alpha-quartz SiO2 (space group P3221), Al on Si's site, charge 0, spin 1/2, about C1 symmetry, nucleus: O with 1 Si at 1.67 Å and 1 Al at 1.83 Å, with the most spin by r2SCAN on HSE06 geometries (remark: HSE06, which gave the structure, may spread the hole too far; in a test radical the isotropic part was over 25% off the all-electron value) => isotropic part of the ¹⁷O hyperfine tensor -64.4 MHz, b(¹⁷O) in A∥ = a + 2b -85.6 MHz
(2×1)-reconstructed Si(100) surface with one Si–OH and one Si–H per dimer, all Si–OH on the same side of the row, C atom (in C9H24HfN3; bonded to 2 H, N and C; one of 3 alike) of the adsorbed product of the step O-H* + Hf(NEtMe)4 → O-Hf(NEtMe)3* + HNEtMe, areal coverage of 0.85 per square nanometer by HSE06 ΔSCF on r2SCAN+rVV10 geometries (remark: not checked against measurements; the product may have lower forms) => shift in C 1s core binding energy relative to carbon attached to 2 H, N and another C in Hf(NMeEt)4 gas -0.75 eV